Calculated properties

Q: What does DD-RSH-CAM give for Cr in an interstitial position (Cr_i) in AlN (remark: a lower state may be missing; this method missed its lab check on levels)?
A: The ZPL of the conduction-band-to-defect transition (initial charge state +3) is 3.88 eV, the relaxation energy E_rel (electron capture, initial charge +3) is 0.85 eV, the average phonon energy for electron capture in charge state +3 is 95 meV, the classical nonradiative multiphonon (NMP) barrier for electron capture in charge state +3 is 2.72 eV, the free-to-bound emission peak (radiative electron capture, initial q = +3) is 3.04 eV and the spectral width of the emission at T = 300 K (e⁻ capture, initial q = +3) is 0.69 eV.

Q: What does HSE06 on r²SCAN geometries give for an O atom (bonded to 3 Ga; 3.39 Å from the defect) at interstitial H (charge -1; as a hydroxyl; nearest metals Ga at 2.4 Å, Ga at 2.5 Å, Ga at 2.5 Å, Ga at 2.6 Å and Ga at 2.7 Å) in Ga2O3 in the amorphous phase (remark: such values missed their lab check; a learned potential made the glass; metals trap two of the electrons, and in HSE06 such forms are almost never as stable as charge +1; includes a lasting rearrangement of the glass)?
A: The ¹⁷O quadrupole coupling C_Q (eQV_zz/h) is 4.92 MHz.

Q: What does DFT-PBEsol give for the 16-formula-unit anatase TiO2 cell containing 1 Be_Ti and 1 oxygen vacancy (V_O) (energetically preferred among sampled configurations, mechanically free, P1 structure, axes a ≤ b of the anatase parent cell) (remark: the same calculation in r2SCAN+rVV10 missed its lab check; the cell is polar, so this may be a frozen ferroelectric's response)?
A: The ω_soft (E ∥ a) is 222 cm⁻¹, the soft-mode frequency (E ∥ b) is 245 cm⁻¹, the frequency of the soft mode polarized along c is 308 cm⁻¹, the soft-mode fraction of the ionic dielectric constant along a is 0.20, the Δε_soft/ε_ion along b is 0.10 and the c-axis soft-mode contribution normalized to the c-axis ionic dielectric constant is 0.11.

Task: estimate the HSE06 on r²SCAN+rVV10 geometries result for GaN, layered hexagonal, buckling suppressed by constraint, Zr dopant on 6.25% and compensating V_cation on 2.08% of cation sites (0 GPa, Ga44Zr3N48 quasirandom supercell, single configuration) (remark: this method missed its lab check).
Answer: computed energy gap (counting any defect levels) 2.63 eV

Task: estimate the DFT (r2SCAN) result for a near-interface Si dangling bond with three Si back-bonds at Al2O3/Si(001) (0.9 Å into the Si from interface 1, the upper (001) face of Si against Al2O3, total charge 0, reaction: Si• + HF → Si-F + H) (remark: one path at one site in one model; the start was held apart, and is no minimum; the released atom ends up bonded, not free; more than one step, with one saddle converged; the path dips below its start; only H's modes are counted; not checked against measurements).
Answer: zero-point energy contribution to the forward reaction barrier for hydrogen (¹H) -0.135 eV, ZPE correction to the forward barrier (D) -0.095 eV, zero-point correction to the reverse barrier with hydrogen -0.075 eV, zero-point energy correction to the reverse barrier for deuterium -0.053 eV, zero-point vibrational energy (ZPVE) correction to the energy of reaction, with H -0.060 eV and reaction-energy shift from zero-point motion for ²H -0.042 eV

Task: estimate the r²SCAN+rVV10 result for the band of the bend of OH bonded to three Mg and Mo (the higher in wavenumber of 2 such; one mode per cell) at the reacting site after the step O-H* + MoO2Cl2 → O-MoO2Cl* + HCl on hydroxylated MgO(111), with 13.1 bridging OH per nm² (0.9 nm² per periodic cell) (remark: such values missed their lab check in r2SCAN+rVV10; the product may have lower forms).
Answer: harmonic vibrational wavenumber ν̃ 857 cm⁻¹ and harmonic frequency with H replaced by D 612 cm⁻¹

Q: What does dielectric-dependent range-separated hybrid r²SCAN give for an adatom of Ti on free-standing monolayer 1T-SnSe2 (remark: a shallow level, mostly set by the cell's size; depends on the cell's size; the same atoms are lower as another defect; such values missed their lab check)?
A: The (+1/0) CTL above the VBM is 1.50 eV, the (+1/0) CTL below the CBM is 0.86 eV and the charge-state transition energy E(+1/0) on the absolute vacuum scale is -5.54 eV.

Task: estimate the r²SCAN+rVV10 result for rock salt AlN with Zn on 25% of the cation sites and W on 8.33% of the cation sites (stress-free, one quasi-random Al32Zn12W4N48 cell).
Answer: ECN of Al 5.7, average bond length of Al 2.035 Å, ECN of Zn 5.8, average bond length of Zn 2.146 Å, ECN of W 5.2 and average bond length of W 1.990 Å

Q: What does PBEsol on HSE06 geometries give for P on Si's site in β-Si3N4 in P63/m (charge -2, spin 1/2, about C1 symmetry, nucleus: N with 3 Si at 1.72 to 1.75 Å, 3.04 Å from the atom with the most spin) (remark: this charge is never the stable one)?
A: The isotropic ¹⁴N hfcc is 3.54 MHz, the ¹⁴N anisotropic hyperfine constant b (A∥ = a + 2b) is 1.68 MHz, the ¹⁴N nuclear quadrupole coupling constant is -2.30 MHz and the Voronoi spin population of the atom is 0.043 electrons.

Task: estimate the ωB97M-V//PBE0-D3(BJ) result for the gas-phase reaction SiBr2(CH3)2 → C2H6 + SiBr2 (remark: not checked against measurements).
Answer: heat of reaction, ΔH, at 298 K 203.9 kJ mol⁻¹

Q: What does DFT (r2SCAN) give for an O atom (bonded to 3 In and 1 Ga; 3.76 Å from the defect) at an O vacancy (charge 0; the missing O was bonded to 4 In; nearest metals In at 1.9 Å, In at 2.1 Å, In at 2.2 Å, In at 2.6 Å and In at 3.6 Å) in a-In-Ga-O (cation ratio In:Ga = 2:1) (remark: not checked against measurements; a learned potential made the glass; it may ionize in a larger cell; with the core hole its sign may differ)?
A: The initial-state O 1s binding energy relative to the average for oxygen in the defect-free film is -0.03 eV and the initial-state oxygen 1s core-electron binding energy minus that of the same atom without the defect is -0.10 eV.

Task: estimate the ωB97M-V//ωB97X-D3(BJ) result for gas-phase ligand exchange between CuCl and Si2H6 to form CuH and SiH3SiH2Cl (remark: not checked against measurements; the saddle lies below the separated products).
Answer: ΔH‡(298 K) relative to separated reactants on the singlet surface 13.3 kJ mol⁻¹